DFT results

| crystal | space group | theory | result |
|---|---|---|---|
| La2PtP | R-3m | r2SCAN+rVV10 | La-5d N(EF) per eV per La atom 0.94; La-4f N(EF) per eV per La atom 0.091; Pt-5d N(EF) per eV per Pt atom 0.11; P-3p N(EF) per eV per P atom 0.20 |
| Ga9Mn2La3 | Immm, No. 71 | r2SCAN meta-GGA | 4s-projected electron count per Ga site in the occupied bands 1.0; gallium 4s band centre (filled states only, Fermi level at zero) -6.77 eV; 4p-projected electron count per Ga site in the occupied bands 2.1; gallium 4p band centre (filled states only, Fermi level at zero) -3.15 eV |
| ordered Na1.5Li0.5CeS3 | C2/m, No. 12 | r2SCAN shifted to the HSE06 gap | computed excess of the optical onset over the energy gap 0.12 eV; energy at which direct absorption first reaches 10 per micrometre 2.67 eV; coefficient of direct absorption for 589 nm light 0.00 per μm; ideal solar cell efficiency η (thickness L = 0.5 μm, direct absorption) 10.7 % |
| C16H10HgN4S4 | C2, No. 5 | r2SCAN+rVV10 | splitting of the top two valence bands 0.04 eV |
| Mg4ScLa3 | P4/mmm, No. 123 | r2SCAN meta-GGA | local magnetic moment on Sc 0.04 Bohr magnetons |
| ordered Rb0.5Li0.5MnCl3 | C2/c, No. 15 | r2SCAN+U+rVV10 | EFG tensor eigenvalue Vzz for Rb -3.21 ×10²¹ V/m²; ηQ(Rb) 1; Rb NQCC (absolute value) 10.4 MHz; max. NQR freq. (Rb) 5.99 MHz; EFG tensor eigenvalue Vzz for Li -0.048 ×10²¹ V/m²; ηQ(Li) 0.95 |
| Y2SrH8 | Immm, No. 71 | HSE06 hybrid DFT | computed bandgap energy 1.7 eV |
| LaAmCl4 | C2/c | r2SCAN+rVV10 | volume per atom 27 Å³/atom |
| Sc3Ni2Zn4 | C2/m | r2SCAN meta-GGA | bare Drude plasma energy 3.61 eV; lowest principal unscreened plasma frequency 2.40 eV; energy of the lowest-lying plasmon 13.68 eV; Q_LSP (−ε′/ε″) at 633 nm 0.42; solar absorptance at zero transmittance 37 %; VLT (10 nm film) 30 % |
| Sc4CBi2 | I4/mmm, No. 139 | r2SCAN meta-GGA | mean net atomic charge of Sc from Bader analysis 1.49 e; mean net atomic charge of C from Bader analysis -2.36 e; mean net atomic charge of Bi from Bader analysis -1.81 e |
| Nb14RuPd | Cmmm | r2SCAN meta-GGA | intensity reflection coefficient at 450 nm 58 %; intensity reflection coefficient at 550 nm 64 %; intensity reflection coefficient at 633 nm 67 %; intensity reflection coefficient at 650 nm 67 % |
| Mn2CaF6 | P42/mnm, No. 136 | HSE06 hybrid DFT | computed smallest direct gap 5.47 eV |
| FeLaGeH | P4/nmm, No. 129 | r2SCAN meta-GGA | net magnetization 0.0 μ_B/atom |
| ordered CsScTe0.5Se1.5 | P3m1, No. 156 | r2SCAN+rVV10 | Sc–Se nearest-neighbor distance 2.75 angstrom; Sc–Te nearest-neighbor distance 2.91 angstrom; Cs–Se nearest-neighbor distance 3.53 angstrom |
| LaNi3Cu9 | C2/m | r2SCAN meta-GGA | density of states at the Fermi energy 0.45 per eV per atom |
| SmPm2Li3S6 | C2/m, No. 12 | r2SCAN shifted to the HSE06 gap | RI (λ = 589 nm, ⊥ ab plane) 2.40; refractive index na at 589 nm 2.52; RI at 589 nm (along b) 2.52 |
| K2WBr2Cl4 | I4/m | r2SCAN+U+rVV10 | splitting between the top valence band and the next same-spin band 0.00 eV |
| Zn3Cu2Y | P6/mmm, No. 191 | r2SCAN meta-GGA | intensity reflection coefficient at 450 nm 34 %; intensity reflection coefficient at 550 nm 55 %; intensity reflection coefficient at 633 nm 71 %; intensity reflection coefficient at 650 nm 72 % |
| IrNiSb | P4/nmm, No. 129 | r2SCAN meta-GGA | EFG tensor eigenvalue Vzz for Ni 1.34 ×10²¹ V/m²; ηQ(Ni) 0.00; Ni NQCC (absolute value) 5.26 MHz; max. NQR freq. (Ni) 2.63 MHz; EFG tensor eigenvalue Vzz for Sb -8.83 ×10²¹ V/m²; ηQ(Sb) 0.00 |
| Tl3CoN6O12 | Fm-3, No. 202 | r2SCAN+U | 2p-projected electron count per N site in the occupied bands 2.5; occupied N 2p band centre relative to the VBM -7.98 eV; 2p-projected electron count per O site in the occupied bands 4.4; occupied O 2p band centre relative to the VBM -4.52 eV |
| Zn3O2H2F4 | Pnnm, No. 58 | r2SCAN meta-GGA | m*h,∥c 2.6 m0; m*h,b 9.6 m0; a-axis hole mass mh,a 10 m0 |
| CuCs2Cl5 | I4mm, No. 107 | r2SCAN+rVV10 shifted to the HSE06 gap | real part of the refractive index at 589 nm with the electric field perpendicular to c 1.16; refractive index nc at 589 nm 0.75 |
| Zr3CNS | P-3m1, No. 164 | r2SCAN meta-GGA | plasma energy ħω_p 3.11 eV; RMS Fermi velocity 4.30 ×10⁵ m/s; resistivity–mean free path product (ρλ) 23.8 ×10⁻¹⁶ Ω m²; lowest free-carrier plasma energy 2.90 eV; maximum plasma energy ħω_p 3.21 eV; resistivity–mean free path product along the best axis 22.2 ×10⁻¹⁶ Ω m² |
| InPtF6 | P-1, No. 2 | r2SCAN meta-GGA | bulk modulus B 33 GPa |